DFT results

Crystal, Symmetry, System, Method, Remark, Result
Mg3NbCo8, P3m1, "neutral Mg vacancy (next to 12 Co and 4 Mg), 36-atom cell", r2SCAN, -, average outward displacement of the defect's nearest neighbors -0.022 angstrom; maximum host-atom displacement 0.178 angstrom
defect chalcopyrite cobalt thiogallate, -, "In(Co) center, doped with 12.5% indium", r2SCAN, -, total spin magnetic moment of the cell 20 μ_B; largest local magnetic moment (spin contribution) 2.370 μ_B
Co₂PtNi, I4/mmm, "(100) surface, 3.6 Å thick layer", HSE12s, doubtful: it includes the strain energy of another functional's geometry, surface energy per unit area 1.45 J m⁻²
Ni₃Sn₇, Im-3m, "Va(Sn)⁰ center (7-fold site), 40-atom supercell, Sn-rich conditions", rev-vdW-DF2, doubtful: it includes the strain energy of another functional's geometry, defect formation energy -0.79 eV
Mg₂Hg₂PbGe₃As₈, C2, -, GAM, -, "E_mix (ref. MgHgPb₂As₄ and MgHgGe₂As₄, both I-4) 10.76 meV atom⁻¹"
ScSbSe2Te, -, "neutral Te-on-Sb antisite (site 3 of 3) in a sheet, 30-atom cell", LDA, doubtful, total spin magnetic moment of the cell 0.185 μ_B; largest local magnetic moment (spin contribution) 0.077 μ_B
indium antimony telluride (In₃SbTe₂), P-3m1, -, r2SCAN, -, a 4.359 angstrom; c-axis lattice parameter 10.72 angstrom
YInSe3, P21/m, "(010) surface, 14.5 Å film", r2SCAN, -, ⟨dNN⟩ 2.654 angstrom; extent of the slab's atomic coordinates along the surface normal 13.12 angstrom; shortest interatomic distance d_min 2.480 angstrom
SnSi3S4Te4, P1, -, LAK, -, hole effective mass (harmonic mean over directions) 1.455 m_0; median energy of optical excitations 5.465 eV
ordered InSe₀.₅S₀.₅, P6₃mc, "2D sheet, number of layers: 2", r2SCAN+D3(BJ), -, EA 4.37 eV
RuIr, P-3m1, -, WC, -, electronic density of states near the Fermi level (within about 0.2 eV) 0.887 states/eV per atom; ⟨vF⟩ 5.148 10⁵ m/s
columbium (Nb), -, "film, in (001) orientation,, thickness ~14 Å, Mo replacing the outermost Nb atoms", PBEsol, -, calculated VBM–CBM gap 0.00 eV
Zr₃Te, -, "film, in (110) orientation,, around 10 Å in thickness", HISS, -, electronic density of states near the Fermi level (within about 0.2 eV) 0.685 states/eV per atom
LaPdSn, P-62m, "(10-10) surface, 19.7 Å film", HSE06, -, electronic density of states near the Fermi level (within about 0.2 eV) 0.359 states/eV per atom
RuCo₅Cu₂, Immm, -, SevenNet-l3i5 (machine-learned potential), -, modulus of rigidity (Hill average) 77.21 GPa; VRH Young's modulus 208.3 GPa; ω_max(Γ) of the simulation cell 293.1 1/cm; Hill-averaged Poisson ratio 0.349; longitudinal wave speed cL in a polycrystal 5.915 km/s; transverse acoustic velocity vT in polycrystalline form 2.847 km/s
Sc₃C, R-3m, "(11-20) surface, 9.8 Å thick layer", PBEsol, -, electron work function 3.09 eV